DFT results

Calculations on BaIr(PO$_{4}$)$_{2}$ (C2/m, monoclinic) with r2SCAN+rVV10 (remark: the magnetic order is undecided) yield a magnetic moment per atom of 0.0 μB/atom. Calculations on Au$_{3}$IrOF$_{4}$ (Cmmm, orthorhombic) with r2SCAN yield a magnetic moment per atom of 0.0 μB/atom. Calculations on GaP$_{3}$N$_{6}$ (Pna2$_{1}$, orthorhombic) with r2SCAN+rVV10 yield a magnetic moment per atom of 0.0 μB/atom. Calculations on HgCd2BeTe4 (Cmc21) with r2SCAN+rVV10 yield a magnetic moment per atom of 0.0 μB/atom.